Computed values

| compound | case | theory | remark | log10 of the uptake rate on Mo(110) over that on SiO2 (250 °C) | log10 of the uptake rate on Mo(110) over that on SiO2 (400 °C) | log10 of the uptake rate on Mo(110) over that on SiO2 (550 °C) |
|---|---|---|---|---|---|---|
| clean Mo(110) vs. amorphous SiO2 with 4.1 OH/nm² | initial uptake of MoOCl4 after the inhibitor aniline (100 Pa; a layer with a one-molecule gap in each cell wherever it stays), p_precursor = 10 Pa | transition-state theory on rev-vdW-DF2//r2SCAN+rVV10 (no better than guessing on published processes) | this method missed its lab check on sticking probabilities; first steps on ideal surfaces, not a film's selectivity; one patch of a glass that a learned potential made; the slab has a lower form; this approach missed its lab check on selectivity; uptake on Mo(110) may be too high | 2.3 | 2.9 | 3.2 |